Relaxed structures from a DFT study of these cases:
- an O vacancy with added NH near the interface of orthorhombic HfO2(100) on amorphous SiO2
- an O vacancy near the interface of orthorhombic HfO2(100) on amorphous SiO2

They can include metastable forms and reference structures, such as a clean host or a free molecule. Learned potentials proposed many of the starting structures, and made any amorphous part.

A periodic cell (HHf50NO173Si37, charge +3, net moment 1 μB), relaxed in r2SCAN:
262
Lattice="11.2608 0 0 0.0512 11.2991 0 0 0 25.829" pbc="T T T"
O 11.152 10.223 0.02
O 6.701 1.051 0.133
O 2.833 6.012 0.152
O 4.914 7.653 0.195
O 9.261 1.863 0.282
O 0.302 6.729 0.32
O 7.217 8.822 0.261
O 4.832 4.096 0.444
O 2.436 10.909 0.381
Hf 2.421 1.817 0.906
Hf 9.07 4.072 0.915
Hf 1.065 4.917 0.898
Hf 3.529 9.276 1.05
Hf 11.244 8.557 1.145
Hf 4.605 5.87 1.216
Hf 6.806 10.665 1.234
Hf 5.886 2.748 1.338
Hf 10.43 0.584 1.412
Hf 8.186 7.352 1.375
O 4.231 1.542 1.78
O 10.862 3.644 1.832
O 8.761 10.663 1.75
O 6.538 6.138 1.86
O 1.837 8.39 1.886
O 7.691 3.276 2.411
O 2.032 3.365 2.418
O 5.333 10.029 2.403
O 0.955 1.056 2.463
O 9.9 7.863 2.528
O 8.861 5.547 2.555
O 4.155 7.859 2.616
O 6.49 0.975 2.72
O 3.284 5.537 2.655
O 11.005 10.155 2.671
O 0.743 6.053 2.942
O 7.489 8.579 2.998
O 3.022 10.627 3.043
O 9.782 1.569 3.131
O 5.322 3.876 3.075
Hf 4.605 0.472 3.571
Hf 0.282 2.793 3.575
Hf 7.034 5.042 3.594
Hf 2.418 7.258 3.558
Hf 9.244 9.616 3.67
Hf 5.63 8.522 3.916
Hf 7.941 1.758 3.99
Hf 3.434 4.004 3.963
Hf 10.273 6.236 3.961
Hf 1.263 10.799 3.962
O 3.471 1.897 4.467
O 10.306 4.163 4.517
O 5.81 6.449 4.463
O 1.248 8.698 4.493
O 8.085 11.002 4.541
O 9.545 8.028 5.018
O 5.05 10.276 5.018
O 0.509 1.247 5.069
O 7.298 3.503 5.054
O 2.745 5.756 5.086
O 1.671 3.493 5.186
O 8.431 5.76 5.168
O 3.928 8.008 5.215
O 6.163 1.24 5.294
O 10.671 10.296 5.279
O 4.661 4.186 5.718
O 0.152 6.448 5.726
O 6.922 8.746 5.677
O 9.129 1.945 5.809
O 2.43 10.986 5.751
Hf 2.306 1.747 6.233
Hf 9.088 4.019 6.22
Hf 4.577 6.271 6.192
Hf 0.089 8.542 6.218
Hf 6.845 10.795 6.233
Hf 8.098 7.351 6.51
Hf 10.343 0.558 6.617
Hf 5.864 2.813 6.589
Hf 1.38 5.063 6.58
Hf 3.647 9.587 6.553
O 6.405 6.16 7.095
O 1.927 8.427 7.096
O 4.141 1.661 7.151
O 10.893 3.888 7.186
O 8.644 10.727 7.213
O 3.17 5.582 7.635
O 9.865 7.889 7.595
O 5.407 10.137 7.64
O 0.855 1.077 7.701
O 7.646 3.369 7.719
O 2.004 3.325 7.837
O 8.764 5.602 7.77
O 4.295 7.884 7.812
O 6.525 1.085 7.945
O 11.029 10.121 7.873
O 0.792 6.176 8.342
O 7.513 8.453 8.313
O 5.304 3.885 8.387
O 3.076 10.666 8.386
O 9.749 1.635 8.561
Hf 6.938 5.163 8.838
Hf 2.529 7.367 8.783
Hf 9.21 9.608 8.841
Hf 4.727 0.561 8.875
Hf 0.198 2.815 8.877
Hf 10.175 6.291 9.067
Hf 3.482 3.978 9.169
Hf 5.694 8.601 9.216
Hf 1.257 10.773 9.205
Hf 7.834 1.939 9.303
O 5.672 6.511 9.686
O 1.295 8.71 9.653
O 3.537 1.918 9.795
O 10.321 4.257 9.839
O 2.751 5.749 10.149
O 9.589 8.006 10.126
O 8.32 11.193 10.108
O 8.388 5.873 10.337
O 5.205 10.367 10.272
O 0.537 1.21 10.365
O 7.203 3.694 10.415
O 10.738 10.213 10.444
O 1.677 3.433 10.457
O 3.884 8.099 10.522
O 6.138 1.375 10.568
O 7.074 8.935 10.854
O 4.537 4.213 11.039
O 11.283 6.444 10.999
O 2.507 10.938 11.089
O 8.956 2.211 11.189
Hf 0.131 8.444 11.335
Hf 10.002 0.564 11.366
Hf 4.446 6.312 11.414
Hf 2.394 1.633 11.477
Hf 8.996 4.253 11.501
Hf 1.32 5.086 11.518
Hf 6.726 10.886 11.547
Hf 8.19 7.483 11.708
Hf 5.883 3.022 12.107
O 6.36 6.34 12.128
Hf 3.428 9.463 12.232
O 1.764 8.402 12.303
O 10.913 3.891 12.393
O 4.014 1.532 12.706
O 2.69 6.045 12.686
O 9.788 8.351 12.711
O 9.068 10.781 12.806
O 8.839 5.831 12.948
O 5.155 10.483 13.015
N 11.232 0.788 13.116
O 1.206 1.167 13.146
O 6.46 1.214 13.112
O 2.016 3.587 13.236
O 7.502 3.854 13.188
O 4.584 7.688 13.174
O 7.244 8.338 13.372
Si 6.108 7.24 13.533
O 4.753 3.824 13.62
Si 5.024 0.672 13.714
Si 0.436 3.903 13.805
Si 9.69 9.593 13.787
O 0.62 5.513 14.042
O 2.699 10.049 14.015
H 10.963 0.557 14.074
Si 7.87 5.187 14.136
Si 2.099 6.262 14.236
O 11.296 9.639 14.161
Si 3.343 3.814 14.356
O 6.577 6.096 14.606
Si 1.531 9.281 14.809
O 11.111 2.926 14.857
O 1.853 7.677 14.865
O 3.018 5.241 15.08
O 8.829 9.568 15.127
O 4.821 0.901 15.303
O 2.953 2.623 15.374
O 8.786 5.044 15.453
O 0.247 0.528 15.926
Si 11.011 2.026 16.2
Si 4.139 2.029 16.314
O 9.564 7.437 16.391
O 1.455 9.637 16.389
O 9.44 1.914 16.504
O 5.062 3.36 16.525
Si 9.041 8.963 16.623
Si 9.4 5.865 16.742
O 10.789 5.122 17.12
Si 0.375 10.628 17.051
O 0.592 2.772 17.338
O 10.213 9.871 17.288
O 7.47 3.316 17.351
O 7.638 9.044 17.437
O 3.668 1.529 17.779
Si 8.647 2.36 17.842
Si 5.997 3.762 17.793
O 8.549 5.75 18.081
Si 11.071 3.915 18.188
O 6.023 5.322 18.241
O 0.763 0.051 18.422
O 8.046 1.056 18.552
O 9.709 3.208 18.74
Si 6.977 8.938 18.941
O 5.534 2.828 19.018
Si 7.309 5.919 19.081
O 5.358 9.031 19.153
Si 4.22 1.929 19.289
O 0.755 4.354 19.373
O 7.309 7.465 19.493
O 1.286 6.935 19.679
O 7.659 10.087 19.838
Si 8.368 0.202 19.887
Si 0.27 10.961 19.908
O 0.461 9.376 19.977
O 9.987 11.297 20.012
O 4.659 0.592 20.055
O 3.266 2.74 20.336
O 7.501 5.064 20.431
Si 1.208 5.487 20.395
O 2.992 8.836 20.432
Si 1.474 8.287 20.552
Si 4.601 8.818 20.593
O 2.672 5.186 20.97
O 0.97 0.456 21.078
O 7.937 1.078 21.145
O 5.108 4.369 21.195
O 5.068 7.451 21.327
Si 3.587 3.949 21.41
Si 4.67 0.228 21.644
O 0.173 5.545 21.64
O 5.065 9.961 21.646
Si 6.597 4.66 21.711
O 0.971 7.999 22.074
O 3.246 0.472 22.31
Si 7.214 1.734 22.392
O 7.228 3.337 22.362
Si 1.674 0.674 22.5
O 5.718 1.135 22.473
O 6.482 5.841 22.814
Si 0.397 6.655 22.795
Si 5.41 7.052 22.856
O 3.392 3.673 23.003
O 1.382 2.144 23.118
O 1.234 10.891 23.623
O 8.065 1.365 23.733
O 4.057 6.684 23.652
O 10.296 6.75 23.65
O 6.116 8.269 23.691
O 1.561 6.244 23.828
Si 2.521 2.837 24.077
Si 2.777 6.955 24.627
O 3.319 1.723 24.925
Si 7.897 1.885 25.223
Si 10.112 6.404 25.228
O 2.602 8.48 25.152
Si 5.848 8.69 25.2
Si 1.142 11.06 25.206
O 1.879 3.559 25.45
O 10.617 4.744 25.475
O 7.404 3.385 25.605
O 5.18 10.108 25.622
O 0.589 1.226 25.758
O 8.578 5.855 25.792
O 9.619 7.959 25.823

A periodic cell (HHf50NO173Si37, charge +3, net moment 1 μB), relaxed in r2SCAN:
262
Lattice="11.2608 0 0 0.0512 11.2991 0 0 0 25.829" pbc="T T T"
O 11.139 10.249 0.026
O 6.699 1.084 0.113
O 2.833 6.031 0.122
O 4.913 7.679 0.194
O 9.262 1.897 0.286
O 0.312 6.759 0.286
O 7.223 8.856 0.262
O 4.845 4.14 0.409
O 2.431 10.93 0.372
Hf 2.409 1.846 0.91
Hf 9.067 4.101 0.905
Hf 1.069 4.95 0.89
Hf 3.529 9.294 1.018
Hf 11.236 8.576 1.135
Hf 4.597 5.895 1.21
Hf 6.798 10.701 1.219
Hf 5.884 2.785 1.31
Hf 10.424 0.614 1.413
Hf 8.186 7.381 1.36
O 8.752 10.703 1.744
O 4.224 1.595 1.774
O 10.857 3.694 1.83
O 6.531 6.185 1.845
O 1.835 8.427 1.864
O 7.673 3.321 2.389
O 2.023 3.402 2.415
O 5.317 10.072 2.378
O 0.942 1.1 2.462
O 9.886 7.904 2.515
O 3.247 5.58 2.631
O 8.849 5.588 2.554
O 4.147 7.901 2.613
O 6.479 1.018 2.701
O 11 10.189 2.667
O 0.725 6.113 2.932
O 5.302 3.948 3.04
O 7.481 8.617 2.988
O 3.01 10.683 3.042
O 9.773 1.617 3.119
Hf 2.407 7.309 3.547
Hf 4.595 0.52 3.56
Hf 0.268 2.845 3.573
Hf 7.019 5.095 3.581
Hf 9.231 9.662 3.662
Hf 5.624 8.571 3.905
Hf 7.928 1.807 3.972
Hf 3.425 4.057 3.954
Hf 10.26 6.284 3.959
Hf 1.254 10.849 3.958
O 3.47 1.956 4.464
O 10.293 4.221 4.507
O 5.8 6.5 4.457
O 1.252 8.753 4.492
O 8.071 11.053 4.519
O 7.284 3.557 5.029
O 9.537 8.08 5.016
O 5.045 10.324 4.996
O 0.502 1.305 5.065
O 2.745 5.815 5.075
O 1.662 3.555 5.182
O 8.416 5.818 5.179
O 3.926 8.06 5.221
O 6.149 1.296 5.281
O 10.668 10.349 5.268
O 4.657 4.251 5.707
O 0.154 6.514 5.716
O 6.918 8.799 5.67
O 2.425 11.047 5.747
O 9.123 2.011 5.775
Hf 2.3 1.805 6.228
Hf 9.057 4.078 6.21
Hf 4.573 6.328 6.194
Hf 0.08 8.599 6.209
Hf 6.834 10.852 6.221
Hf 8.086 7.415 6.521
Hf 3.637 9.64 6.549
Hf 10.337 0.629 6.598
Hf 5.854 2.872 6.582
Hf 1.385 5.141 6.57
O 6.394 6.239 7.107
O 1.909 8.488 7.111
O 4.122 1.745 7.165
O 10.887 3.99 7.156
O 8.647 10.796 7.173
O 3.161 5.649 7.638
O 9.856 7.952 7.602
O 5.387 10.205 7.606
O 0.846 1.151 7.707
O 7.619 3.441 7.687
O 2.004 3.396 7.821
O 8.751 5.663 7.798
O 4.268 7.95 7.833
O 6.524 1.148 7.919
O 11.019 10.186 7.864
O 7.496 8.544 8.33
O 5.294 3.944 8.391
O 0.772 6.232 8.355
O 3.052 10.744 8.372
O 9.743 1.775 8.463
Hf 0.177 2.938 8.8
Hf 2.519 7.408 8.795
Hf 9.194 9.706 8.833
Hf 4.737 0.613 8.86
Hf 6.925 5.232 8.854
Hf 10.14 6.409 9.089
Hf 3.478 4.008 9.191
Hf 5.673 8.652 9.242
Hf 1.251 10.785 9.18
Hf 7.862 1.974 9.271
O 5.628 6.554 9.702
O 1.262 8.763 9.652
O 3.554 1.942 9.874
O 10.375 4.354 9.875
O 8.274 11.236 9.984
O 2.747 5.781 10.158
O 9.543 8.127 10.167
O 5.108 10.408 10.193
O 0.555 1.282 10.256
O 1.668 3.475 10.436
O 7.276 3.749 10.364
O 8.389 5.966 10.379
O 10.701 10.35 10.479
O 6.147 1.453 10.561
O 3.82 8.132 10.592
O 6.914 8.897 10.941
O 4.571 4.24 11.044
O 11.248 6.545 10.994
O 8.984 2.238 11.185
O 2.366 10.92 11.155
Hf 0.099 8.549 11.318
Hf 4.42 6.334 11.433
Hf 2.434 1.645 11.541
Hf 9.024 4.315 11.492
Hf 1.244 5.125 11.455
Hf 9.602 0.402 11.6
N 0.338 1.361 11.636
Hf 6.57 10.907 11.628
Hf 8.161 7.584 11.819
Hf 5.995 3.055 12.038
O 6.345 6.286 12.145
Hf 3.307 9.446 12.333
O 1.666 8.378 12.389
O 10.924 4.047 12.463
O 8.254 10.875 12.62
O 2.574 5.937 12.749
O 9.805 8.596 12.745
O 8.839 5.877 12.985
O 3.522 1.114 13.074
O 6.107 1.266 13.078
O 5.108 10.37 13.085
O 2.006 3.353 13.235
O 7.584 3.825 13.166
O 4.542 7.569 13.223
O 10.643 10.938 13.431
O 4.706 3.474 13.52
O 7.219 8.209 13.518
Si 6.068 7.119 13.585
Si 4.846 0.538 13.832
Si 0.467 3.764 13.839
H 0.03 0.031 13.985
Si 7.898 5.151 14.149
Si 10.099 9.477 14.089
O 2.695 9.841 14.221
Si 3.355 3.534 14.338
O 0.733 5.251 14.437
Si 2.207 6.024 14.385
O 11.127 2.52 14.6
O 6.534 5.936 14.625
O 0.186 8.899 14.728
O 3.236 4.985 15.041
O 2.231 7.398 15.157
Si 1.755 8.952 15.178
O 8.952 9.584 15.186
O 4.824 0.71 15.442
O 2.957 2.433 15.447
O 8.806 4.961 15.464
O 0.349 0.298 15.902
Si 11.06 1.81 16.073
O 9.499 1.715 16.43
Si 4.147 1.871 16.407
O 9.473 7.355 16.444
O 5.105 3.179 16.576
Si 9.077 8.917 16.677
O 1.675 9.513 16.707
Si 9.413 5.774 16.767
O 0.629 2.72 17.106
O 10.829 5.067 17.099
Si 0.465 10.499 17.151
O 7.528 3.089 17.374
O 10.315 9.713 17.369
O 7.67 9.081 17.466
Si 8.752 2.159 17.802
Si 6.068 3.575 17.824
O 3.655 1.425 17.881
Si 11.145 3.801 18.077
O 8.609 5.556 18.124
O 6.095 5.141 18.249
O 0.646 0.134 18.45
O 8.248 0.837 18.553
O 9.829 3.033 18.65
Si 7.011 8.871 18.956
O 5.597 2.673 19.075
Si 7.351 5.794 19.087
O 5.398 8.972 19.183
O 0.813 4.232 19.293
Si 4.25 1.828 19.367
O 7.34 7.363 19.394
O 1.253 6.838 19.613
O 0.644 9.362 19.848
O 7.692 9.968 19.925
Si 8.437 0.066 19.961
Si 0.312 10.924 19.951
O 4.661 0.485 20.133
Si 1.203 5.386 20.332
O 10.026 11.096 20.259
O 3.312 2.67 20.398
O 3.055 8.626 20.442
O 7.536 5.027 20.489
Si 1.505 8.184 20.483
Si 4.651 8.709 20.617
O 2.674 5.129 20.918
O 1.064 0.428 21.076
O 7.931 1.043 21.116
O 5.122 4.366 21.182
O 5.2 7.364 21.332
Si 3.608 3.929 21.414
O 0.188 5.457 21.599
Si 4.687 0.122 21.718
Si 6.604 4.608 21.743
O 5.036 9.848 21.707
O 0.903 7.947 21.976
O 3.284 0.414 22.406
Si 7.234 1.657 22.4
O 7.189 3.257 22.372
Si 1.712 0.658 22.522
O 5.771 0.995 22.535
Si 0.387 6.602 22.736
O 6.496 5.752 22.887
Si 5.465 6.999 22.884
O 3.413 3.699 23.016
O 1.423 2.142 23.11
O 4.072 6.699 23.638
O 10.297 6.713 23.611
O 1.206 10.896 23.63
O 8.118 1.34 23.736
O 6.177 8.218 23.711
O 1.573 6.26 23.773
Si 2.539 2.856 24.083
Si 2.777 6.969 24.593
O 3.337 1.755 24.944
O 2.609 8.495 25.121
Si 7.911 1.904 25.209
Si 10.117 6.42 25.202
Si 5.862 8.7 25.193
Si 1.128 11.081 25.21
O 1.874 3.579 25.445
O 10.62 4.766 25.468
O 7.415 3.407 25.572
O 5.187 10.123 25.585
O 0.583 1.25 25.754
O 8.581 5.879 25.782
O 9.624 7.976 25.793

A periodic cell (HHf50NO173Si37, charge +3, net moment 1 μB), relaxed in r2SCAN:
262
Lattice="11.2608 0 0 0.0512 11.2991 0 0 0 25.829" pbc="T T T"
O 11.153 10.242 0.022
O 6.704 1.068 0.119
O 2.839 6.024 0.199
O 4.912 7.656 0.195
O 7.216 8.83 0.249
O 9.265 1.883 0.281
O 0.291 6.74 0.344
O 4.846 4.119 0.432
O 2.445 10.917 0.381
Hf 2.428 1.834 0.904
Hf 9.072 4.09 0.912
Hf 1.064 4.926 0.89
Hf 3.533 9.279 1.04
Hf 11.248 8.577 1.147
Hf 4.619 5.878 1.236
Hf 6.809 10.679 1.215
Hf 5.894 2.767 1.327
Hf 10.434 0.603 1.406
Hf 8.194 7.377 1.376
O 8.762 10.677 1.742
O 4.241 1.565 1.77
O 10.863 3.662 1.826
O 6.548 6.17 1.865
O 1.838 8.415 1.893
O 0.961 1.078 2.45
O 7.693 3.3 2.404
O 2.038 3.392 2.411
O 5.34 10.047 2.389
O 9.905 7.885 2.531
O 8.868 5.57 2.556
O 4.158 7.885 2.618
O 6.498 0.992 2.708
O 3.301 5.564 2.681
O 11.007 10.177 2.668
O 0.752 6.071 2.951
O 7.495 8.602 2.998
O 3.031 10.65 3.032
O 9.784 1.59 3.119
O 5.327 3.91 3.06
Hf 4.613 0.493 3.559
Hf 0.287 2.817 3.566
Hf 7.042 5.07 3.593
Hf 2.421 7.28 3.56
Hf 9.247 9.64 3.667
Hf 5.636 8.545 3.913
Hf 1.272 10.818 3.948
Hf 7.944 1.784 3.978
Hf 3.441 4.026 3.966
Hf 10.28 6.259 3.961
O 3.478 1.922 4.449
O 10.308 4.189 4.504
O 5.817 6.476 4.466
O 1.255 8.721 4.5
O 8.096 11.03 4.542
O 0.515 1.267 5.034
O 7.302 3.532 5.045
O 9.549 8.055 5.022
O 5.06 10.298 5.006
O 2.748 5.783 5.1
O 1.674 3.519 5.182
O 8.436 5.79 5.174
O 3.934 8.031 5.217
O 6.167 1.27 5.284
O 10.677 10.316 5.275
O 4.672 4.218 5.713
O 0.155 6.476 5.731
O 6.93 8.773 5.681
O 2.444 11.012 5.729
O 9.134 1.98 5.787
Hf 2.302 1.77 6.211
Hf 9.094 4.049 6.214
Hf 4.582 6.297 6.194
Hf 0.088 8.567 6.22
Hf 6.85 10.825 6.227
Hf 8.109 7.384 6.517
Hf 3.65 9.613 6.544
Hf 10.338 0.587 6.594
Hf 5.881 2.848 6.579
Hf 1.386 5.093 6.582
O 4.145 1.703 7.13
O 6.412 6.199 7.099
O 1.924 8.47 7.112
O 10.904 3.923 7.159
O 8.64 10.76 7.225
O 0.848 1.107 7.627
O 3.176 5.61 7.649
O 9.867 7.922 7.609
O 5.407 10.167 7.625
O 7.65 3.402 7.706
O 2.02 3.351 7.837
O 8.774 5.633 7.777
O 4.288 7.914 7.817
O 6.539 1.115 7.927
O 11.013 10.152 7.876
O 0.793 6.2 8.348
O 7.518 8.492 8.336
O 5.306 3.913 8.386
O 3.078 10.72 8.358
O 9.749 1.68 8.506
Hf 4.717 0.62 8.824
Hf 0.213 2.847 8.841
Hf 6.948 5.195 8.835
Hf 2.522 7.385 8.79
Hf 9.21 9.665 8.871
Hf 10.173 6.346 9.077
Hf 3.487 4.005 9.186
Hf 5.693 8.618 9.206
Hf 1.254 10.778 9.168
Hf 7.877 1.946 9.287
O 5.668 6.539 9.681
O 1.271 8.712 9.66
O 3.545 1.944 9.813
O 10.344 4.292 9.832
O 0.578 1.232 10.19
O 2.746 5.773 10.174
O 9.594 8.06 10.15
O 5.166 10.415 10.226
O 8.312 11.205 10.159
O 8.396 5.925 10.343
O 7.265 3.716 10.38
O 6.126 1.441 10.525
O 1.67 3.467 10.465
O 3.886 8.132 10.537
O 10.748 10.273 10.482
O 7.021 8.952 10.894
O 4.591 4.242 11.038
O 11.264 6.466 11.03
O 2.442 10.886 11.075
O 8.997 2.226 11.185
Hf 4.45 6.336 11.414
Hf 0.132 8.479 11.354
Hf 10.139 0.639 11.468
Hf 2.34 1.614 11.458
Hf 9.034 4.289 11.475
Hf 1.297 5.097 11.543
Hf 6.629 10.923 11.475
Hf 8.197 7.534 11.755
Hf 5.972 3.057 12.045
O 6.37 6.334 12.125
Hf 3.395 9.455 12.247
O 1.77 8.344 12.33
O 10.899 3.897 12.423
N 0.62 1.069 12.639
O 2.724 5.94 12.722
O 9.769 8.504 12.713
O 3.669 1.201 12.899
O 6.29 1.217 13.032
O 8.853 5.859 12.951
O 5.188 10.392 13.013
O 9.525 10.987 13.062
O 1.99 3.417 13.239
O 7.54 3.852 13.157
O 4.577 7.641 13.184
O 7.249 8.297 13.435
Si 6.103 7.206 13.546
O 4.715 3.541 13.565
Si 4.936 0.569 13.733
O 0.788 0.513 13.816
Si 0.43 3.797 13.83
Si 9.874 9.64 13.923
H 1.728 0.569 14.098
Si 7.888 5.179 14.122
O 0.684 5.396 14.109
O 2.749 9.937 14.113
Si 3.33 3.6 14.339
Si 2.183 6.108 14.292
O 0.146 9.353 14.363
O 6.56 6.03 14.597
O 11.125 2.773 14.855
O 2.04 7.515 14.969
Si 1.652 9.101 14.957
O 3.089 5.034 15.076
O 8.906 9.592 15.193
O 4.859 0.786 15.34
O 2.924 2.425 15.38
O 8.795 4.993 15.432
O 0.283 0.402 16.13
Si 10.992 1.892 16.227
Si 4.144 1.906 16.334
O 9.545 7.38 16.366
O 9.411 1.804 16.495
O 5.01 3.281 16.503
O 1.591 9.51 16.521
Si 9.392 5.815 16.729
Si 9.087 8.917 16.663
O 10.775 5.067 17.106
Si 0.476 10.474 17.183
O 7.433 3.256 17.274
O 0.542 2.702 17.354
O 10.313 9.703 17.388
O 7.677 9.023 17.467
Si 5.971 3.716 17.746
O 3.681 1.429 17.805
Si 8.595 2.297 17.804
O 8.53 5.703 18.061
Si 11.019 3.858 18.18
O 6.008 5.277 18.188
O 7.952 1.028 18.551
O 0.969 11.14 18.56
O 9.641 3.163 18.705
O 5.522 2.807 18.995
Si 7.283 5.873 19.049
Si 6.983 8.909 18.956
O 5.363 9.03 19.166
Si 4.231 1.887 19.297
O 0.669 4.326 19.384
O 7.272 7.415 19.477
O 1.197 6.924 19.706
O 9.935 0.04 19.882
Si 8.353 0.181 19.872
O 7.68 10.043 19.868
Si 0.25 10.914 19.995
O 4.711 0.581 20.086
O 0.344 9.338 20.245
O 3.254 2.703 20.319
O 7.473 5.019 20.4
Si 1.153 5.457 20.393
O 2.955 8.815 20.367
Si 1.455 8.248 20.611
Si 4.563 8.799 20.581
O 2.638 5.153 20.915
O 0.884 0.492 21.142
O 7.957 1.036 21.158
O 5.077 4.359 21.154
O 5.017 7.431 21.323
Si 3.56 3.93 21.377
Si 4.662 0.205 21.668
Si 6.564 4.63 21.681
O 0.17 5.489 21.681
O 4.99 9.926 21.668
O 1.122 7.887 22.159
O 3.227 0.507 22.287
O 7.18 3.301 22.334
Si 7.217 1.7 22.392
Si 1.659 0.694 22.522
O 5.739 1.062 22.514
O 6.454 5.815 22.782
Si 0.436 6.58 22.844
Si 5.385 7.029 22.847
O 3.381 3.673 22.977
O 1.368 2.159 23.146
O 1.252 10.89 23.636
O 8.09 1.379 23.73
O 4.04 6.663 23.661
O 10.321 6.76 23.661
O 6.106 8.24 23.683
O 1.559 6.136 23.911
Si 2.527 2.852 24.077
Si 2.772 6.931 24.65
O 3.33 1.739 24.921
Si 7.906 1.902 25.216
Si 10.113 6.421 25.236
O 2.586 8.463 25.154
Si 5.846 8.685 25.188
Si 1.149 11.072 25.213
O 1.893 3.571 25.453
O 10.614 4.757 25.47
O 7.412 3.402 25.595
O 5.178 10.107 25.601
O 0.597 1.24 25.754
O 8.579 5.876 25.795
O 9.623 7.981 25.82
